DFT results

r2SCAN meta-GGA predicts that K2ZnTe2 in Imm2 has a volume of 37 Å³ per atom.
r2SCAN meta-GGA predicts that Tl2CdGeSe4 in I-42m has a volume of 28 Å³ per atom.
DFT (PBE) predicts that Cr2S15 in R3 has a volume of 27 Å³ per atom.
r²SCAN+U gives Rb2MnBr4 in I4/mmm a volume of 35 Å³ per atom.